DFT results

Sn$_{7}$SiGe$_{8}$ [P1], $\mathrm{As_{Ge}}$ defect (site 2 of 8), 1 of 16 replaced by r2SCAN => a 4.304 angstrom, unit-cell parameter b 7.422 angstrom, unit-cell edge length c 14.63 angstrom, average distance from the dopant site to its 4 nearest neighbors 2.690 angstrom, atomic volume change ΔΩ/Ω$_{0}$ 0.506 %
KTlCl2 [R3m], Rb substituting for K, 1 in 7 by r2SCAN => substitutional energy 0.05 eV
TiTa [P4/mmm], neutral Ti-on-Ta antisite (8-fold site), 32-atom cell by HISS => density of states N(E) averaged over approximately E$_{F}$ ± 0.4 eV 1.206 states/eV per atom
TiVGe [P4/nmm], As substituting for Ge, 1 in 8 by HSE06 => density of states N(E) averaged over approximately E$_{F}$ ± 0.4 eV 0.380 states/eV per atom
MgMoN2 [P63/mmc], Sb substituting for Mg, 1 in 8 by LDA (remark: doubtful: it includes the strain energy of another functional's geometry) => substitutional energy 7.40 eV
Hf$_{5}$Sb$_{3}$ [Fmmm] by HSE06 => density of states N(E) averaged over approximately E$_{F}$ ± 0.4 eV 0.363 states/eV per atom
monoclinic sodium hydroxide [P2$_{1}$/m], neutral $\mathrm{V_{H}}$ defect, calculated in a cell of 24 atoms by rSCAN => net spin magnetic moment per cell 1 Bohr magnetons, largest local spin magnetic moment μ$_{spin}$ 0.721 Bohr magnetons
Rb$_{2}$SrSn$_{2}$Se$_{4}$ [C2/m] by PBEsol => elastic-constant Debye temperature T$_{D}$ 159.4 K